DFT results

| formula | space group | system | functional | result |
|---|---|---|---|---|
| digallium pentatelluride | Cmc2_1 | two-dimensional structure, 1 layer | MVS | E_vac − E_CBM 3.85 eV |
| Sr6PtBi2 | P-62m | V_Sr^× (11-fold site), 27-atom cell | HSE06 | DOS within ~0.4 eV of E_F 0.509 states/eV per atom |